crystal & theory & ZFS parameter D [MHz] & ZFS parameter E [MHz] & isotropic ¹³C hyperfine coupling constant A$_{iso}$ at C1 [MHz] & anisotropic hyperfine constant b of ¹³C at C1 [MHz] \\
\hline
NV⁻ center in diamond with three Si atoms at cap sites under (+0.3, +0.3, 0)% strain & PBE (216 sites) & 1865 & 1.73 & 102 & 26.2 \\
NV⁻ in 3C-SiC with cap Ge and side Sn and back Sn at (0, +2, +2)% strain & PBE (216 sites) & 977.3 & 5.99 & 114 & 19.4 \\